Crystal	Space group	Theory	Lead of the best antiparallel order over parallel spins by the RPA [meV per magnetic atom]
monoclinic FeCN3H6S2	C2/c	derived from the RPA on the spins' coupling (on r²SCAN+U's orbitals)	559